formula; symmetry; functional; result
InAlO3; P63/mmc; r2SCAN meta-GGA; "indium electric field gradient (Vzz) 6.77 ×10²¹ V/m²; indium electric field gradient (EFG) asymmetry parameter 0.00; unsigned quadrupole coupling constant (QCC) of In 126 MHz; maximum indium nuclear quadrupole resonance (NQR) frequency 21.1 MHz; aluminum electric field gradient (Vzz) -1.92 ×10²¹ V/m²; aluminum electric field gradient (EFG) asymmetry parameter 0.00"
Zr5BN4; I4/m, no. 87; r2SCAN meta-GGA; "boron electric field gradient (Vzz) 0.43 ×10²¹ V/m²; boron electric field gradient (EFG) asymmetry parameter 0.00; unsigned quadrupole coupling constant (QCC) of B 0.423 MHz; maximum boron nuclear quadrupole resonance (NQR) frequency 0.212 MHz; nitrogen electric field gradient (Vzz) 0.49 ×10²¹ V/m²; nitrogen electric field gradient (EFG) asymmetry parameter 0.31"